DFT results

formula & symmetry & case & method & remark & result \\
\hline
CdHgZn6Te7Se & Cm & - & Stillinger-Weber (force field) & - & bulk modulus 53 GPa \\
Ba$_5$V$_5$O$_{14}$ & P-3m1 & Ti dopant on a vanadium site (site 2 of 3), substitution level 1/5 & LDA & - & density of states within about 0.4 eV of the Fermi level 0.419 states/eV per atom; spin polarisation near the Fermi level 31.64 %; net spin moment of the cell 3.955 μB; largest spin moment on one atom 1.345 μB \\
K$_6$O$_2$Se (11-20) surface & P-31m & 3.4 Å thick film & r²SCAN & - & electron affinity 1.23 eV \\
Cs$_3$MnCl$_5$ & I4/mcm & - & GGA-PBEsol & - & largest spin moment on one atom 4.205 μB \\
CaZnAsCl & R-3m & - & LDA & - & mean electron effective mass 0.14 electron masses \\
Ba$_2$Ca$_2$MnCoN$_4$ & Cm & - & r²SCAN & - & density 4.477 g/cm³; mean distance to the nearest neighbour 2.103 Å; lattice constant a 12.35 Å; lattice constant b 4.993 Å; lattice constant c 8.240 Å; β of the conventional cell 130.0 ° \\
WN$_2$ (11-20) surface & P6$_4$22 & 12.6 Å thick film & LDA & doubtful: it includes the strain energy of another functional's geometry & surface energy 2.78 J/m² \\
Ca3Ir2Zn3 & Cmcm & (001) surface, 22.2 Å film & MGGAC & - & work function 3.85 eV \\
Ta$_2$MoN$_3$ (11-20) surface & P-6m2 & 4.4 Å thick film & PET-OMat-S (machine-learned potential) & - & surface energy 2.26 J/m² \\
HfNiAuAl & P-3m1 & - & r²SCAN & - & volume 16.2 Å³ per atom \\
ordered Hf$_{0.5}$Zr$_{1.5}$TaWSi$_2$ & Pm & - & r²SCAN & - & volume 17.3 Å³ per atom \\
Ga$_3$Al$_4$As$_2$Sb$_5$ & P1 & neutral Sb-on-As antisite (site 2 of 2), 28-atom supercell, referenced to the pure elements & r²SCAN & - & formation energy 0.52 eV \\
HfPt$_6$Ga & P4/mmm & - & r²SCAN+SOC & - & density of states within about 0.4 eV of the Fermi level 0.468 states/eV per atom \\
Bi$_{2}$AcLi$_{2}$Rb & C2/m & - & optB86b-vdW & - & calculated band gap 0.71 eV \\
Mg$_2$PdO$_4$ & Cmmm & S dopant on an O site (4-fold site), 12.5% S doping & DD-RSH-CAM & - & calculated widest gap near the Fermi level 3.316 eV; calculated gap between filled and empty levels 3.316 eV \\
InGa4Al3As8 & Pm & Hg substituting for Al (site 1 of 3), 1 in 6 & PET-OMAD-S (machine-learned potential) & - & substitution energy 1.56 eV \\
RhMn$_2$NiSe$_8$ & C2/m & - & HSE06 & not the ground state & density of states within about 0.4 eV of the Fermi level 0.248 states/eV per atom; spin polarisation near the Fermi level 46.81 %; largest spin moment on one atom 3.685 μB \\
CaCu$_2$Al & - & (11-20)-oriented slab, ca. 10 Å thick, outermost aluminum exchanged for silicon & HSEsol & - & work function 3.55 eV \\
Fe5PtPdNi3 & Amm2 & - & r²SCAN & doubtful: it includes the strain energy of another functional's geometry & formation energy -0.14 eV per atom \\
monoclinic CoFeTe4 & P2/m & 2D sheet, 2-layer slab & r²SCAN+rVV10 & - & work function 4.92 eV \\
RbCrSe$_2$ (11-20) surface & R-3m & 7.6 Å thick film & optB88-vdW & - & largest spin moment on one atom 3.163 μB \\
Sn$_3$O$_4$ & P2$_1$/c & Ga dopant on a Sn site (3-fold site), substitution level 1/12 & rev-vdW-DF2 & - & net spin moment of the cell 0.999 μB \\
ZnSnSi$_2$O$_7$ & C2/c & neutral Zn-on-Sn antisite, periodic cell with 44 atoms & r²SCAN & - & mean outward shift of the defect site's first shell of neighbours 0.029 Å; largest shift of a host atom 0.128 Å \\
TiHfSr$_{2}$Ba$_{2}$S$_{8}$ & Amm2 & - & MS-PBEl & doubtful & hole mass (harmonic mean over directions) 0.917 m_e \\
Y$_2$CoPdC & C2/m & - & GGA-PBEsol & - & calculated band gap 0.00 eV \\
Mg$_2$Ru$_2$P (100) surface & P4/mbm & 6.0 Å thick film & r²SCAN+SOC & doubtful & density of states within about 0.2 eV of the Fermi level 0.465 states/eV per atom \\
ordered GeS$_{0.4}$Se$_{0.2}$Te$_{0.4}$ & Cm & - & GGA-PBEsol & - & lattice constant a 28.78 Å; lattice constant b 3.955 Å; lattice constant c 4.135 Å; density 5.394 g/cm³; mean distance to the nearest neighbour 2.588 Å; β of the conventional cell 95.12 ° \\
ordered GaTe$_{0.625}$Se$_{0.375}$ & Pm & - & GW (G₀W₀@r²SCAN) & - & calculated band gap 1.39 eV \\
TlCoCl$_3$ (10-10) surface & P6$_3$/mmc & 5.9 Å thick film & GGA-PBEsol & - & work function 5.10 eV \\
CeRh2Sn2 & P4/nmm & (100) surface, 8.8 Å film & GGA-PBEsol & - & surface energy 1.07 J/m² \\
Pd$_3$Au$_{12}$In & P4/mmm & neutral Au self-interstitial, 32-atom supercell, referenced to the pure elements & GGA-PBEsol & - & formation energy 3.85 eV \\
Fe7Pt6Pd & P4/mmm & - & r²SCAN & doubtful: it includes the strain energy of another functional's geometry & formation energy -0.30 eV per atom \\